formula; system; functional; remark; result
clean, 2×1-reconstructed (001) face of silicon; band of the Ge-H stretch of GeH bonded to Ge and two Si (one mode per cell) at the reacting site after the step PH3(g) → PH2* + H* (at the two atoms of one dimer (bare Ge and bare Ge)), 2.4 nm² per periodic cell; GGA-PBEsol; "not checked against measurements; the product may have lower forms; rough, from few k-points"; IR intensity per cell summed over both in-plane directions 51 km/mol
SiO₂ (amorphous, surface OH: 4.1 nm⁻²); "band of the skeletal bend at N bonded to two C and Hf (mixed with the skeletal bend at Hf bonded to three N and O; 2 modes per cell) at the reacting site after the step O-H* + Hf(NEtMe)4 → O-Hf(NEtMe)3* + HNEtMe, 1.5 nm² per periodic cell"; rev-vdW-DF2; "not checked against measurements; one small patch, and a learned potential made the glass; the product may have lower forms; less sure, as it couples to atoms that were held"; surface-normal component of the infrared intensity per cell 3.9 km/mol